DFT results

crystal & symmetry & system & method & remark & lowest stable charge state [e] \\
\hline
ferroelectric orthorhombic hafnium oxide & - & Ce replacing Hf & r²SCAN with HSE06 band edges & the carriers may be the host's own; a charge may not be stable; a further charge may be stable; not checked against measurements & -2 \\
magnesium oxide (MgO) & - & Re replacing Mg & DD-RSH-CAM & - & -1 \\
2H-molybdenum disulfide & - & In replacing Mo & r²SCAN+rVV10 with HSE06 band edges & this method missed its lab check & -2 \\
bromellite (beryllium oxide) & - & interstitial Mo atom & DD-RSH-CAM & a lower state may be missing; a further charge may be stable; this method missed its lab check & -4 \\
boron nitride (BN) & F-43m, no. 216 & interstitial O atom & HSE & a lower state may be missing; a charge may not be stable; this method missed its lab check & -2 \\
B-niobium pentoxide & C2/c, no. 15 & C replacing O, 8f Wyckoff site, 2 Nb neighbours, mean distance 1.94 Å & r²SCAN with HSE06 band edges & a lower state may be missing; a further charge may be stable & -2 \\
ZnInGaO4 & R3m & B on In's site & DD-RSH-CAM & a further charge may be stable & 0.00 \\
ordered Ga$_{0.125}$Al$_{0.875}$N & Cm, no. 8 & Mo replacing Al, ordered-alloy cell, site 4b, N coordination number 4, mean interatomic distance to these N atoms 1.89 Å & r²SCAN with HSE06 band edges & a charge may not be stable & -2 \\
ordered PbZr$_{0.5}$Ti$_{0.5}$O$_3$ & R3m, no. 160 & Mo replacing Ti & DD-RSH-CAM & a charge may not be stable; the carriers may be the host's own; a further charge may be stable & -2 \\
tetragonal BaTiO3 & P4mm & interstitial F & DD-RSH-CAM & the perfect host is probably unstable at 0 K; a lower state may be missing; a further charge may be stable; this method missed its lab check & -1 \\
ordered Ge$_{0.25}$Si$_{0.75}$ & P-4m2, no. 115 & interstitial Au atom, atomically ordered alloy & HSE & a lower state may be missing; a charge may not be stable; this method missed its lab check & -1 \\
diamond (carbon) & - & interstitial Si atom & HSE & a lower state may be missing; a charge may not be stable; this method missed its lab check & -2 \\